At the OFR2 level, GaIn2Zr in #139 shows a density of states within about 0.2 eV of the Fermi level of 0.293 states/eV per atom and a mean Fermi velocity of 7.459 10⁵ m/s.
According to HSE06, SrZnC2O6 in R-3 (+0.75% biaxial strain in the (10-10) plane) has a computed smallest direct gap of 6.721 eV, an energy relative to the unstrained cell of 0.512 meV/atom and a mean in-plane stress, positive in tension of 0.931 GPa.
At the PET-OMat-S (machine-learned potential) level, BeS2Se2Zn3 in #38 shows a shear modulus (Hill average) of 34.15 GPa, a Young's modulus (Hill average) of 87.32 GPa, a Poisson's ratio (Hill average) of 0.278, a longitudinal speed of sound in a polycrystal of 5.046 km/s, a transverse speed of sound in a polycrystal of 2.796 km/s and an elastic Debye temperature of 339.9 K.
According to PET-OMat-S (machine-learned potential), HgZn2S3 in C2 has a volume of 20.5 Å³/atom.